Compound & Symmetry & Method & Result \\
\hline
La3TiO6 & Cmc21, no. 36 & r2SCAN+U & O 2p PDOS per atom integrated over occupied states 4.8; centroid of the occupied O 2p PDOS (E_VBM = 0) -4.70 eV \\
Sc8Ge3AsTe4 & R-3m, no. 166 & r2SCAN meta-GGA & Sc 3d PDOS per atom integrated over occupied states 1.8; occupied Sc 3d band center relative to the Fermi level -2.50 eV; Ge 4s PDOS per atom integrated over occupied states 1.5; occupied Ge 4s band center relative to the Fermi level -8.46 eV; Ge 4p PDOS per atom integrated over occupied states 3.5; occupied Ge 4p band center relative to the Fermi level -1.99 eV \\